InMe3 adsorbed on a free monolayer of WS2, adsorbed as the whole molecule, 0.72 per square nanometre
functional: HSE06-D3//r2SCAN+rVV10
remark: not checked against measurements
adsorbate binding energy Eb (more negative = stronger binding): -0.85 eV

SiMe3Cl adsorbed on bare amorphous InGaZnO4, adsorbed as the whole molecule, 0.86 per square nanometre
functional: RPBE-D3//r2SCAN+rVV10
remark: not checked against measurements; one small patch, and a learned potential made the glass; at best metastable, as a reacted form is lower in r2SCAN+rVV10
adsorbate binding energy Eb (more negative = stronger binding): -1.03 eV

clean alpha-phase Al2O3(0001) substrate after CH3 adsorption, adsorbed as the whole molecule, 0.73 per square nanometre
functional: r2SCAN+rVV10
remark: not checked against measurements
adsorbate binding energy Eb (more negative = stronger binding): -0.67 eV

BHI2 adsorbed on Mo(321)
functional: optB88-vdW//rev-vdW-DF2
remark: the same calculation in rev-vdW-DF2 missed its lab check; some starts fell apart, so it may be short-lived
adsorption energy ΔE_ads (exothermic negative): -1.42 eV
E_f [HI(g)/BH3(g)/H2(g) reference]: -2.68 eV

EtOH adsorbed on β-Si3N4(0001) with 6.0 F and 6.0 NH per nm², adsorbed as the whole molecule, 0.67 per square nanometre
functional: HSE06-D3//r2SCAN+rVV10
remark: not checked against measurements
adsorbate binding energy Eb (more negative = stronger binding): -0.54 eV

atomic F adsorbed on α-cristobalite SiO2(101) with 4.9 single silanols per nm², surface coverage 0.61 /nm²
functional: HSE06-D3//r2SCAN+rVV10
remark: the same calculation in r2SCAN+rVV10 missed its lab check; at best metastable, as a reacted form is lower in r2SCAN+rVV10; a bond of the surface opens
adsorbate binding energy Eb (more negative = stronger binding): -0.85 eV
adsorption energy E_ads, with ½ E(F2) as the adsorbate reference: -0.08 eV

SiH3CH3 adsorbed on the Si-terminated NiSi2(111) surface
functional: RPBE//rev-vdW-DF2
remark: the same calculation in rev-vdW-DF2 missed its lab check
adsorption energy ΔE_ads (exothermic negative): 0.14 eV
E_f [CH4(g)/SiH4(g)/H2(g) reference]: 0.46 eV

Zr(NMe2)4 adsorbed on TiN(111), with a full layer of NH in the places of the next N, coverage 0.68 per nm², intact
functional: r2SCAN+rVV10
remark: not checked against measurements; an idealized termination
adsorbate binding energy Eb (more negative = stronger binding): -0.90 eV

SiH3(OH) on clean Cu(111), adsorbed as the whole molecule, 1.14 per square nanometre
functional: rev-vdW-DF2
remark: the same calculation in r2SCAN+rVV10 missed its lab check; at best metastable, as a reacted form is lower in r2SCAN+rVV10
adsorbate binding energy Eb (more negative = stronger binding): -0.43 eV

MoO2Cl2 adsorbed on aminated monoclinic HfO2(001), with 3.8 bridging NH2 and 3.8 bridging OH per nm², coverage 0.95 per nm², intact
functional: RPBE-D3//r2SCAN+rVV10
remark: not checked against measurements; the surface is metastable, as it has a lower form
adsorbate binding energy Eb (more negative = stronger binding): -1.47 eV

Si(OEt)4 adsorbed on bare Si0.5Ge0.5(100), with buckled dimers (p(2×2)), adsorbed as the whole molecule, 0.82 per square nanometre
functional: ωB97M-V//r2SCAN+rVV10
remark: the same calculation in r2SCAN+rVV10 missed its lab check; one random arrangement of the alloy
adsorbate binding energy Eb (more negative = stronger binding): -1.93 eV

HBr on clean MgO(100), adsorbed as the whole molecule, 0.71 per square nanometre
functional: r2SCAN+rVV10
remark: not checked against measurements; at best metastable, as a reacted form is lower in r2SCAN+rVV10
adsorbate binding energy Eb (more negative = stronger binding): -0.28 eV

O-precovered Ru(0001) (5.9 O per nm²) with adsorbed CO2, cell cross-section 1.02 nm^2
functional: rev-vdW-DF2
remark: this method missed its lab check on clean surfaces
adsorption energy ΔE_ads (exothermic negative): -0.33 eV

SiH3(NiPr2) on clean W(110), adsorbed as the whole molecule, 0.88 per square nanometre
functional: r2SCAN+rVV10
remark: this method missed its lab check; partly dissociated, with a bond stretched by over 18%; at best metastable, as a reacted form is lower in r2SCAN+rVV10
adsorbate binding energy Eb (more negative = stronger binding): -3.70 eV

CF4 on the pristine bixbyite In2O3 (111) surface, adsorbed as the whole molecule, 0.56 per square nanometre
functional: ωB97M-V//r2SCAN+rVV10
remark: not checked against measurements
adsorbate binding energy Eb (more negative = stronger binding): -0.34 eV

(3-aminopropyl)triethoxysilane adsorbed on Si(100)-(2×1), with one H on each dimer atom, adsorbed as the whole molecule, 0.42 per square nanometre
functional: ωB97M-V//r2SCAN+rVV10
remark: not checked against measurements
adsorbate binding energy Eb (more negative = stronger binding): -0.76 eV

CH2CCHC(CH2)OH/PtSi(011), Si-terminated, axes b < a < c
functional: optB88-vdW//rev-vdW-DF2
remark: the same calculation in rev-vdW-DF2 missed its lab check
adsorption energy ΔE_ads (exothermic negative): -3.03 eV
E_f [CH4(g)/H2O(g)/H2(g) reference]: 4.63 eV

HI adsorbate on the Al/Ni-terminated NiAl(110) facet
functional: r2SCAN+rVV10//rev-vdW-DF2
remark: the same calculation in rev-vdW-DF2 missed its lab check; some starts fell apart, so it may be short-lived
adsorption energy ΔE_ads (exothermic negative): -0.37 eV

HCl adsorbed on a free monolayer of h-BN, coverage 0.74 per nm², intact
functional: CCSD(T)-corrected RPA+rSE//r2SCAN+rVV10
remark: not checked against measurements
adsorbate binding energy Eb (more negative = stronger binding): -0.15 eV

HNMe2 adsorbed on fluorinated bixbyite Y2O3(111), with 3.1 bridging F per nm², adsorbed as the whole molecule, 0.52 per square nanometre
functional: ωB97M-V//r2SCAN+rVV10
remark: not checked against measurements
adsorbate binding energy Eb (more negative = stronger binding): -1.30 eV

SiMe2(NMe2)2 adsorbed on bare θ-TaN(0001), ending in Ta, adsorbed as the whole molecule, 1.12 per square nanometre
functional: r2SCAN+rVV10
remark: this method missed its lab check; the surface is metastable, as it has a lower form; at best metastable, as a reacted form is lower in r2SCAN+rVV10
adsorbate binding energy Eb (more negative = stronger binding): -2.05 eV

pyridine adsorbed on a free monolayer of MoS2, coverage 0.72 per nm², intact
functional: r2SCAN+rVV10
remark: not checked against measurements
adsorbate binding energy Eb (more negative = stronger binding): -0.47 eV

Hacac adsorbed on Ni/Si-terminated NiSi(111), Hacac: acetylacetone (enol)
functional: r2SCAN+rVV10//rev-vdW-DF2
remark: the same calculation in rev-vdW-DF2 missed its lab check
adsorption energy ΔE_ads (exothermic negative): -2.15 eV
E_f [CH4(g)/H2O(g)/H2(g) reference]: 3.87 eV

Hf(NMe2)4 adsorbed on fluorinated β-Ga2O3(010), with 2.9 terminal F and 8.7 bridging F per nm², adsorbed as the whole molecule, 0.73 per square nanometre
functional: ωB97M-V//r2SCAN+rVV10
remark: not checked against measurements; the surface is metastable, as it has a lower form; a bond of the surface opens
adsorbate binding energy Eb (more negative = stronger binding): -4.07 eV